rev-vdW-DF2 predicts that the SiCl2CH3 adsorbate on a Si/Ti-terminated (131) slab of C54-type TiSi2 (bulk axes a < b < c) (remark: some starts fell apart, so it may be short-lived) has a shortest bond from adsorbate Si to surface Ti of 2.56 Å, a shortest bond from adsorbate Si to surface Si of 2.84 Å, a shortest bond from adsorbate Cl to surface Ti of 2.40 Å, a C-H bond length within the adsorbate of 1.10 Å, a C-Si bond length within the adsorbate of 1.88 Å and a longest Si-Cl bond length within the adsorbate of 2.40 Å.